Simulation summary

crystal & symmetry & system & theory & c-axis lattice thermal conductivity at 300 K from the Boltzmann transport equation with r2SCAN+U [W m-1 K-1] \\
\hline
2H-YCuO2 & - & temperature: 300 & r2SCAN+U & 29.64 \\
Cu2MoO4 & C2/c & temperature: 300 & r2SCAN+U & 2.27 \\